First-principles data

Ba-doped anatase TiO2 with 1 Ba substituting for Ti and 1 oxygen vacancy per 12 formula units, lowest arrangement found, stress-free, space group P1, the ideal anatase cell's axes a ≤ b by r²SCAN+rVV10 (remark: this method missed its lab check; the anatase cell is partly reconstructed) -> soft-mode frequency along a 231 cm-1, soft-mode frequency along b 42 cm-1, soft-mode frequency along c 256 cm-1, soft-mode share of the ionic permittivity along a 0.11, soft-mode share of the ionic permittivity along b 0.17, soft-mode share of the ionic permittivity along c 0.12
amorphous In-Ga-Zn oxide (In:Ga:Zn = 1:2:1), Zn atom (bonded to 5 O at 1.97 to 2.33 Å), defect-free, quenched sample 3 by r2SCAN (remark: such values missed their lab check; a learned potential made the glass) -> quadrupole coupling C_Q of ⁶⁷Zn 23.1 MHz, field-gradient asymmetry η 0.56
amorphous oxide of Ga and Zn in the atomic ratio 1:5, Ga atom (bonded to 4 O; 3.92 Å from the defect) at an O vacancy holding two H (charge +2; as one H on metal and a hydroxyl; the missing O was bonded to 2 Ga and 1 Zn; nearest metals Ga at 1.4 Å, Zn at 1.9 Å, Ga at 2.3 Å, Zn at 3.6 Å and Zn at 3.6 Å) by HSE06 on r²SCAN geometries (remark: such values missed their lab check; a learned potential made the glass; includes a lasting rearrangement of the glass; the sign means little, as η is near 1) -> quadrupole coupling C_Q of ⁷¹Ga 12.3 MHz
InAs (F-43m) with C on 1.56% of the In sites (2.8×10²⁰ cm⁻³), periodic array of neutral dopants, at the undoped r2SCAN+rVV10 lattice, no spin-orbit coupling by LAK on r²SCAN geometries (remark: not checked against measurements; its carriers are neither clearly free nor bound) -> shift of the valence band edge on doping (aligned at the host's cores) -0.009 eV, spectral weight kept by the valence band edge 97 %, share of the valence band edge on C 0.2 %